{"formula": "Ni3Sn", "sg": "No. 194", "xc": "r2SCAN-L", "average DOS within approximately ±0.4 eV of the Fermi level [states/eV per atom]": 0.835}
{"formula": "YbCuSb", "sg": "P63/mmc", "case": "neutral Yb vacancy, 24-atom cell", "xc": "GGA-PBEsol", "remark": "doubtful", "average DOS within approximately ±0.4 eV of the Fermi level [states/eV per atom]": 4.562}
{"formula": "Fe5Co6Si", "sg": "No. 71", "case": "V_{Fe}⁰ (site 2 of 3), 24 atoms/cell", "xc": "GAM", "average DOS within approximately ±0.4 eV of the Fermi level [states/eV per atom]": 0.560, "spin polarization near E_F [%]": -43.13, "net magnetic moment of the simulation cell (spin only) [Bohr magnetons]": 44.69, "largest on-site spin moment [Bohr magnetons]": 2.958}
{"formula": "V7Ru5", "sg": "Cmmm", "xc": "HISS", "average DOS within approximately ±0.4 eV of the Fermi level [states/eV per atom]": 0.768}
{"formula": "TaWMo2S8", "sg": "No. 6", "case": "V_{S}⁰ (site 5 of 8), 24 atoms/cell", "xc": "GFN1-xTB (tight binding)", "average DOS within approximately ±0.4 eV of the Fermi level [states/eV per atom]": 0.398}
{"formula": "W3MoN4", "sg": "Pmn21", "case": "neutral Mo vacancy, 32-atom cell", "xc": "vdW-DF2", "average DOS within approximately ±0.4 eV of the Fermi level [states/eV per atom]": 0.462}
{"formula": "ZrTiCu2Si4", "sg": "No. 99", "case": "Si_{i}⁰, 32 atoms/cell", "xc": "r2SCAN+rVV10+SOC", "average DOS within approximately ±0.4 eV of the Fermi level [states/eV per atom]": 0.221}
{"formula": "Sc3Pd12Sn", "sg": "No. 123", "case": "V_{Pd}⁰ (site 2 of 5), 32 atoms/cell", "xc": "rMS-RPBEl", "average DOS within approximately ±0.4 eV of the Fermi level [states/eV per atom]": 0.615}
{"formula": "L12 VIr3", "case": "Sn_{V}, site fraction 1/8", "xc": "HSEsol", "average DOS within approximately ±0.4 eV of the Fermi level [states/eV per atom]": 0.344}
{"formula": "Zr3TiSeTe7", "sg": "No. 156", "case": "I_{Te} (site 6 of 7), site fraction 1/21", "xc": "HSE12s", "average DOS within approximately ±0.4 eV of the Fermi level [states/eV per atom]": 0.293}
{"formula": "Pt2Zn3Sn2", "sg": "P63/mmc", "xc": "r2SCAN+rVV10", "average DOS within approximately ±0.4 eV of the Fermi level [states/eV per atom]": 0.256}
{"formula": "YZr3C2S2", "sg": "No. 156", "case": "N_{C} (next to 6 Zr), site fraction 1/8", "xc": "HSEsol", "average DOS within approximately ±0.4 eV of the Fermi level [states/eV per atom]": 0.244}
{"formula": "LaCoGe2Si", "sg": "No. 42", "xc": "AM05", "average DOS within approximately ±0.4 eV of the Fermi level [states/eV per atom]": 0.366}
{"formula": "TiNbMoCo", "sg": "F-43m", "case": "Ni substituting for Co, 1 in 8", "xc": "GGA-PBEsol", "average DOS within approximately ±0.4 eV of the Fermi level [states/eV per atom]": 0.773}
{"formula": "ordered LaAs0.8Sb0.2", "sg": "No. 71", "case": "Te_{As} (site 1 of 2), site fraction 1/12", "xc": "BEEF-vdW", "average DOS within approximately ±0.4 eV of the Fermi level [states/eV per atom]": 0.176}
{"formula": "Hf3Zr4TaN8", "sg": "No. 166", "case": "Ti_{Zr} (site 1 of 2), site fraction 1/8", "xc": "GGA-PBEsol", "average DOS within approximately ±0.4 eV of the Fermi level [states/eV per atom]": 0.337}
{"formula": "La16SiSb11Bi4", "sg": "No. 121", "xc": "HSE", "average DOS within approximately ±0.4 eV of the Fermi level [states/eV per atom]": 0.244}
{"formula": "Ca4MgIn3", "sg": "No. 166", "case": "Si_{In} (14-fold site), site fraction 1/12", "xc": "r2SCAN+D3(BJ)", "average DOS within approximately ±0.4 eV of the Fermi level [states/eV per atom]": 0.427}
{"formula": "NiAuZn6", "sg": "No. 123", "case": "O_{i}⁰, 32 atoms/cell", "xc": "GGA-PBEsol", "average DOS within approximately ±0.4 eV of the Fermi level [states/eV per atom]": 0.292}
{"formula": "Ca2RhGeSn", "sg": "No. 12", "case": "V_{Ge}⁰, 30 atoms/cell", "xc": "BLYP", "average DOS within approximately ±0.4 eV of the Fermi level [states/eV per atom]": 0.532}
{"formula": "Mg6LaIn2", "sg": "No. 123", "case": "Cd_{In}, site fraction 1/8", "xc": "GGA-PBEsol", "average DOS within approximately ±0.4 eV of the Fermi level [states/eV per atom]": 0.433}
{"formula": "Sc4Cu2ZnAl", "sg": "No. 166", "xc": "HSE", "average DOS within approximately ±0.4 eV of the Fermi level [states/eV per atom]": 0.535}
{"formula": "FeCo5Al6", "sg": "No. 65", "case": "Fe_{Co}⁰ (site 2 of 3), 36 atoms/cell", "xc": "SG4", "average DOS within approximately ±0.4 eV of the Fermi level [states/eV per atom]": 0.561}
{"formula": "BaPdP", "sg": "No. 198", "case": "V_{Ba}⁰, 24 atoms/cell", "xc": "r²SCAN", "average DOS within approximately ±0.4 eV of the Fermi level [states/eV per atom]": 0.423}
{"formula": "CrPd2Au", "sg": "No. 123", "xc": "r²SCAN", "average DOS within approximately ±0.4 eV of the Fermi level [states/eV per atom]": 0.856, "spin polarization near E_F [%]": 58.25, "largest on-site spin moment [Bohr magnetons]": 3.640}
{"formula": "PtPdCu6", "sg": "P4/mmm", "case": "neutral Cu-on-Pd antisite, 32-atom cell", "xc": "GGA-PBEsol", "average DOS within approximately ±0.4 eV of the Fermi level [states/eV per atom]": 0.391}
{"formula": "Cu2CdSiSe4", "sg": "No. 39", "xc": "r²SCAN", "average DOS within approximately ±0.4 eV of the Fermi level [states/eV per atom]": 0.249}
{"formula": "WCrCo2", "sg": "No. 123", "case": "V_{Cr}⁰, 32 atoms/cell", "xc": "r2SCAN+rVV10", "average DOS within approximately ±0.4 eV of the Fermi level [states/eV per atom]": 0.863}
{"formula": "HfRuPdGa", "sg": "No. 119", "case": "Ti_{Hf}, site fraction 1/8", "xc": "HSE12", "average DOS within approximately ±0.4 eV of the Fermi level [states/eV per atom]": 0.201}
{"formula": "Ge6Si5C3", "sg": "No. 8", "case": "B_{C} (next to 4 Ge), site fraction 1/6", "xc": "r2SCAN+SOC", "average DOS within approximately ±0.4 eV of the Fermi level [states/eV per atom]": 0.092}
{"formula": "Sr3Fe2GaO9", "sg": "No. 164", "case": "V_{Sr}⁰ (site 1 of 2), 45 atoms/cell", "xc": "r2SCAN+rVV10", "average DOS within approximately ±0.4 eV of the Fermi level [states/eV per atom]": 0.223, "spin polarization near E_F [%]": -6.56, "net magnetic moment of the simulation cell (spin only) [Bohr magnetons]": 19.78, "largest on-site spin moment [Bohr magnetons]": 2.712}
{"formula": "Fe3Pd2", "sg": "No. 123", "xc": "WC", "average DOS within approximately ±0.4 eV of the Fermi level [states/eV per atom]": 0.814, "spin polarization near E_F [%]": -59.79, "largest on-site spin moment [Bohr magnetons]": 3.036}